| compound | system | method | remark | result |
|---|---|---|---|---|
| amorphous oxide with a metal composition of In:Ga:Zn = 1:1:4 | O atom (bonded to 2 Ga and 1 Zn; 2.72 Å from the defect) at interstitial H (charge -1; as a hydroxyl; nearest metals Zn at 2.4 Å, Zn at 2.5 Å, Ga at 2.5 Å, Ga at 2.8 Å and In at 3.2 Å) | LAK on r2SCAN geometries | such values missed their lab check; a learned potential made the glass; it may ionize in a larger cell; metals trap two of the electrons, and in HSE06 such forms are almost never as stable as charge +1; includes a lasting rearrangement of the glass | nuclear quadrupole coupling constant C_Q of ¹⁷O 5.29 MHz |
| an O vacancy with added H near the interface of amorphous HfO2 on amorphous SiO2 | 1.2 Å into the amorphous HfO2 from interface 1 | HSE06 | one site in one model; not checked against measurements | energy required to remove the H atom to a free neutral atom at fixed defect charge +1 3.62 eV; energy required to remove the H atom to a free neutral atom at fixed defect charge 0 2.68 eV |